Relaxed structures from a DFT study of the reaction C4H7O* → C3H7* + CO* at a full inhibitor layer of butanal (bound by butanal → C4H7O* + ½ H2; 6.1 per nm²) on bare Co(0001)

They can include metastable forms and reference structures, such as a clean host or a free molecule. Learned potentials proposed many of the starting structures, and made any amorphous part.

A slab (C36Co112H63O9, net moment 197.6 μB), relaxed in r2SCAN+rVV10 with the first 56 atoms held:
220
Lattice="13.0347 0 0 -6.5174 11.2884 0 0 0 27.5" pbc="T T F"
Co 3.724 0.537 6
Co 10.242 0.537 6
Co -0.466 1.344 6
Co 6.052 1.344 6
Co 1.862 2.15 6
Co 8.38 2.15 6
Co 4.19 2.957 6
Co 10.707 2.957 6
Co 0 3.763 6
Co 6.517 3.763 6
Co 2.328 4.569 6
Co 8.845 4.569 6
Co -1.862 5.375 6
Co 4.655 5.375 6
Co 0.465 6.182 6
Co 6.983 6.182 6
Co -3.724 6.988 6
Co 2.793 6.988 6
Co -1.397 7.794 6
Co 5.121 7.794 6
Co 0.931 8.601 6
Co 7.448 8.601 6
Co -3.259 9.407 6
Co 3.259 9.407 6
Co -0.931 10.213 6
Co 5.586 10.213 6
Co -5.121 11.02 6
Co 1.397 11.02 6
Co 5.121 0.269 8.001
Co 11.638 0.269 8.001
Co 0.931 1.075 8.001
Co 7.448 1.075 8.001
Co 3.259 1.881 8.001
Co 9.776 1.881 8.001
Co -0.931 2.688 8.001
Co 5.586 2.688 8.001
Co 1.397 3.494 8.001
Co 7.914 3.494 8.001
Co 3.724 4.3 8.001
Co 10.242 4.3 8.001
Co -0.465 5.107 8.001
Co 6.052 5.107 8.001
Co 1.862 5.913 8.001
Co 8.38 5.913 8.001
Co -2.328 6.719 8.001
Co 4.19 6.719 8.001
Co 0 7.526 8.001
Co 6.517 7.526 8.001
Co -4.19 8.332 8.001
Co 2.328 8.332 8.001
Co -1.862 9.138 8.001
Co 4.655 9.138 8.001
Co 0.466 9.945 8.001
Co 6.983 9.945 8.001
Co -3.724 10.751 8.001
Co 2.793 10.751 8.001
Co 10.25 0.526 10.048
Co 6.048 1.334 10.027
Co 10.715 2.957 10.049
Co 4.651 5.373 10.012
Co 2.798 6.977 10.028
Co -1.397 7.794 10.017
Co 0.938 8.617 10.05
Co -3.243 9.391 10.038
Co 5.576 10.206 10.014
Co -5.105 11.029 10.03
Co 3.739 0.538 10.063
Co -0.464 1.336 10.068
Co 1.884 2.161 10.053
Co 8.385 2.182 10.06
Co 4.207 2.965 10.079
Co 0.006 3.759 10.058
Co 6.53 3.772 10.086
Co 2.344 4.58 10.093
Co 8.857 4.579 10.066
Co -1.849 5.383 10.067
Co 0.467 6.183 10.068
Co 6.995 6.19 10.063
Co -3.713 7.004 10.092
Co 5.133 7.79 10.078
Co 7.452 8.603 10.082
Co 3.277 9.418 10.074
Co -0.914 10.208 10.081
Co 1.405 11.02 10.082
Co 9.779 1.855 11.942
Co 2.341 8.312 11.915
Co -3.715 10.729 11.931
Co 11.651 0.221 12.02
Co 0.944 1.077 11.951
Co 7.47 1.1 11.961
Co 5.635 2.64 12.021
Co -0.941 2.659 12.029
Co 1.388 3.491 12.006
Co 10.316 4.252 12.028
Co -0.444 5.064 12.039
Co 6.001 5.14 11.989
Co 1.83 5.914 12.025
Co 8.373 5.921 12.003
Co 4.167 6.667 11.987
Co -0.017 7.553 11.976
Co -1.859 9.095 12.002
Co 6.978 9.995 11.951
Co 5.146 0.235 12.058
Co 3.362 1.825 12.055
Co 7.902 3.479 12.095
Co 3.719 4.237 12.082
Co -2.322 6.679 12.051
Co 6.531 7.518 12.062
Co -4.207 8.341 12.064
Co 4.667 9.098 12.076
Co 0.503 9.939 12.073
Co 2.827 10.726 12.085
C 8.299 0.559 13.577
O 2.096 2.318 13.618
C 2.831 3.424 13.566
C -3.122 5.913 13.573
C -5.361 9.446 13.596
C 6.332 4.54 13.704
O 9.185 4.818 13.663
C 0.509 6.945 13.655
C -0.951 1.999 13.775
O 6.555 3.272 13.799
O 0.55 5.657 13.783
O 7.578 8.164 13.799
C 4.323 8.344 13.766
O 1.626 10.563 13.788
C -1.545 10.805 13.776
O 3.932 7.155 13.95
O 11.892 0.77 13.984
O -1.836 9.595 13.986
H 9.358 2.225 14.391
H -4.326 11.107 14.437
H 1.371 8.612 14.638
H 5.777 1.243 14.738
H -0.159 3.742 14.709
H 3.494 5.077 14.731
H -2.336 7.551 14.681
C 8.701 1.419 14.754
H 6.951 6.262 14.751
H 5.122 10.038 14.796
C -5.009 10.317 14.778
C 2.971 4.132 14.886
C -2.909 6.644 14.872
C 0.741 7.759 14.898
C 5.16 0.382 14.997
H 7.789 1.959 15.038
C -0.746 2.867 14.989
C 6.43 5.328 14.979
C 4.494 9.175 15.009
H -5.933 10.865 15.016
H -0.231 8.221 15.128
H 4.161 0.792 15.198
H -1.747 3.255 15.223
H 1.95 4.394 15.188
H 5.411 5.652 15.225
H -3.909 6.97 15.185
H 3.49 9.582 15.193
H 10.287 0.346 15.718
H 4.638 3.027 15.674
H -1.28 5.484 15.653
H 8.062 4.238 15.831
H 2.273 6.605 15.844
H -3.501 9.169 15.776
H 0.841 1.783 15.922
C 9.307 0.744 15.978
C 3.639 3.328 15.997
C -2.257 5.837 15.991
H 5.954 7.96 16.003
C -4.461 9.626 16.021
H 0.145 10.5 15.974
C 1.308 7.036 16.113
C -0.145 2.165 16.201
H 3.07 2.409 16.171
C 7.089 4.616 16.156
H 10.174 4.951 16.209
C 4.987 8.412 16.235
C -0.824 10.94 16.224
H 7.903 8.814 16.315
H 2.168 11.184 16.277
H 6.501 3.742 16.447
H 0.659 6.204 16.398
H 12.281 1.296 16.467
H 4.304 7.588 16.458
H -1.486 10.106 16.474
H 2.88 0.142 16.9
H 10.044 2.587 16.859
H -1.521 7.587 17.031
H 2.124 8.831 17.012
C 9.445 1.719 17.142
H 0.556 3.996 17.125
H 4.255 5.076 17.122
H 7.844 6.43 17.069
H 6.444 1.457 17.156
C -2.095 6.683 17.247
H 5.77 10.18 17.212
C -4.291 10.601 17.179
C 3.726 4.134 17.286
C 7.264 5.547 17.348
C 1.482 7.99 17.288
C 5.832 0.589 17.415
C -0.023 3.107 17.39
C 5.118 9.332 17.44
H 8.474 2.091 17.474
H -5.246 11.03 17.487
H -3.064 6.997 17.643
H 0.525 8.405 17.614
H 4.859 0.964 17.742
H -1.005 3.448 17.729
H 2.732 4.381 17.666
H 6.302 5.898 17.729
H 4.148 9.738 17.738
H 9.934 1.247 17.997
H -1.571 6.135 18.033
H -3.847 10.111 18.048
H 4.259 3.584 18.065
H 1.941 7.49 18.144
H 0.474 2.624 18.234
H 7.788 5.05 18.168
H 6.303 0.091 18.265
H 5.542 8.808 18.3
